{"compound": "cubic Y2O3", "system": "yttrium vacancy (V_Y), 6-fold O-coordinated Y site, mean distance 2.28 Å, total magnetic moment 1 μB for q = -2 and 0 μB for q = -3", "method": "DFT-HSE06", "remark": "one charge is never the lowest (negative U)", "generalised configuration coordinate offset ΔQ between the -2 and -3 charge states [amu^½ Å]": 2.67, "largest single-atom relaxation between charge states -2 and -3 [Å]": 0.16}
{"compound": "wurtzite ZnO", "space_group": "P63mc", "system": "In on Zn's site next to interstitial H, net spin 1 μB at charge +1 and 0 μB at charge 0, in a metastable form at charge +1", "method": "DFT-HSE06", "remark": "one charge is never the lowest (negative U); the pair isn't bound at some charges", "generalised configuration coordinate offset ΔQ between the +1 and 0 charge states [amu^½ Å]": 2.59, "largest single-atom relaxation between charge states +1 and 0 [Å]": 0.27}
{"compound": "C-type Sc2O3", "system": "aluminum dopant on a scandium site (Al_Sc), on Sc bonded to 6 O at 2.12 Å on average, magnetization 1 μB per cell at charge +1 and 0 μB per cell at charge 0, not the lowest-energy form at charge +1", "method": "DD-r2SCAN", "generalised configuration coordinate offset ΔQ between the +1 and 0 charge states [amu^½ Å]": 2.17, "largest single-atom relaxation between charge states +1 and 0 [Å]": 0.21}
{"compound": "C", "space_group": "#227", "system": "arsenic–hydrogen defect pair (As_C–H_i), spin state with total moment 1 μB for defect charge +1 and 0 μB for defect charge 0, metastable form of the defect at charge 0", "method": "HISS", "remark": "the pair isn't bound at some charges", "generalised configuration coordinate offset ΔQ between the +1 and 0 charge states [amu^½ Å]": 0.54, "largest single-atom relaxation between charge states +1 and 0 [Å]": 0.18}
{"compound": "rhombohedral LaAlO3", "system": "magnesium dopant on an aluminum site (Mg_Al), spin magnetic moments of 3 and 2 μB in charge states +2 and +1, respectively", "method": "DD-r2SCAN", "generalised configuration coordinate offset ΔQ between the +2 and +1 charge states [amu^½ Å]": 2.76, "largest single-atom relaxation between charge states +2 and +1 [Å]": 0.19}
{"compound": "β-Ga2O3", "system": "tantalum dopant on a gallium site (Ta_Ga), 6-fold O-coordinated Ga site, mean distance 2.00 Å, total magnetic moment 0 μB for q = +2 and 1 μB for q = +1", "method": "DFT-r2SCAN", "remark": "one charge would lose its carrier to a band", "generalised configuration coordinate offset ΔQ between the +2 and +1 charge states [amu^½ Å]": 1.75, "largest single-atom relaxation between charge states +2 and +1 [Å]": 0.13}
{"compound": "HfZrO4", "space_group": "#7", "system": "gold dopant on a hafnium site (Au_Hf), spin magnetic moments of 0 and 1 μB in charge states +1 and 0, respectively", "method": "DFT-r2SCAN", "generalised configuration coordinate offset ΔQ between the +1 and 0 charge states [amu^½ Å]": 3.89, "largest single-atom relaxation between charge states +1 and 0 [Å]": 0.44}
{"compound": "anatase TiO2", "system": "nitrogen dopant on an oxygen site (N_O), spin magnetic moments of 0 and 1 μB in charge states +5 and +4, respectively", "method": "DFT-r2SCAN", "remark": "it has rearranged away from the named sites; one charge is never the lowest (negative U)", "generalised configuration coordinate offset ΔQ between the +5 and +4 charge states [amu^½ Å]": 2.14, "largest single-atom relaxation between charge states +5 and +4 [Å]": 0.19}
{"compound": "O-vacancy defect near the interface between SiO2 and Si(111)", "system": "z = 2.2 Å into a-SiO2 (z = 0 at interface 2), bonding neighbors: 2 Si", "method": "DFT-HSE06", "remark": "one site in one model; one charge is only metastable; the carrier is trapped on other atoms nearby; its rebonding leaves an atom further out short of a bond; this method missed its lab check; includes rebonding", "mass-weighted structural difference between the equilibrium geometries in charge states +1 and 0 [amu^½ Å]": 17.6}
{"compound": "alpha-quartz SiO2", "space_group": "P3221", "system": "Tc on Si's site, net spin 1 μB at charge +2 and 2 μB at charge +1", "method": "DFT-r2SCAN", "generalised configuration coordinate offset ΔQ between the +2 and +1 charge states [amu^½ Å]": 2.20, "largest single-atom relaxation between charge states +2 and +1 [Å]": 0.26}
{"compound": "Ge", "system": "phosphorus–antimony defect pair (P_Ge–Sb_Ge), spin magnetic moments of 0 and 1 μB in charge states +2 and +1, respectively", "method": "HISS", "remark": "one charge is never the lowest (negative U); the pair isn't bound at some charges", "generalised configuration coordinate offset ΔQ between the +2 and +1 charge states [amu^½ Å]": 2.67, "largest single-atom relaxation between charge states +2 and +1 [Å]": 0.23}
{"compound": "A-La2O3", "system": "vanadium dopant on a lanthanum site, spin magnetic moments of 1 and 2 μB in charge states +1 and 0, respectively", "method": "DD-r2SCAN", "generalised configuration coordinate offset ΔQ between the +1 and 0 charge states [amu^½ Å]": 2.48, "largest single-atom relaxation between charge states +1 and 0 [Å]": 0.15}
{"compound": "N substituting for O near the a-Al2O3/a-InGaZnO4 interface", "system": "distance to interface 2 = 6.6 Å, in a-InGaZnO4, nearest neighbors 2 × Ga, 1 × In, 1 × Zn", "method": "DFT-HSE06", "remark": "one site in one model; a metastable level; the glass itself may hold the carrier; includes a wider rearrangement of the stack; not converged with the cell's size; an unsure charge correction; its depth differs with its charge; this method missed its lab check; includes rebonding", "mass-weighted structural difference between the equilibrium geometries in charge states +3 and +2 [amu^½ Å]": 18.0}
{"compound": "zinc-blende InP", "space_group": "F-43m", "system": "Na on In's site, net spin 1 μB at charge -1 and 0 μB at charge -2", "method": "DD-r2SCAN", "generalised configuration coordinate offset ΔQ between the -1 and -2 charge states [amu^½ Å]": 3.83, "largest single-atom relaxation between charge states -1 and -2 [Å]": 0.34}
{"compound": "Ga on Hf's site near the interface of amorphous HfO2 on amorphous InGa3Zn2O8", "system": "1.9 Å into the amorphous HfO2 from interface 1, at a site bonded to 6 O", "method": "DFT-HSE06", "remark": "one site in one model; a metastable level; involves a charge at which the stack's own anions bond to each other; not converged with the cell's size; this method missed its lab check; includes rebonding", "mass-weighted structural difference between the equilibrium geometries in charge states +1 and 0 [amu^½ Å]": 18.8}
{"compound": "wurtzite AlN", "space_group": "P63mc", "system": "W on Al's site, net spin 4 μB at charge -1 and 5 μB at charge -2", "method": "DD-r2SCAN", "generalised configuration coordinate offset ΔQ between the -1 and -2 charge states [amu^½ Å]": 4.92, "largest single-atom relaxation between charge states -1 and -2 [Å]": 0.32}
{"compound": "4H-SiC", "system": "carbon–chlorine defect pair (C_Si–Cl_C), on a hexagonal C lattice site and a quasi-cubic Si lattice site, total spin moment 1 μB in the 0 charge state and 0 μB in the -1 charge state", "method": "DD-r2SCAN", "remark": "the same atoms are lower as another defect; depends on the cell's size", "generalised configuration coordinate offset ΔQ between the 0 and -1 charge states [amu^½ Å]": 1.05, "largest single-atom relaxation between charge states 0 and -1 [Å]": 0.14}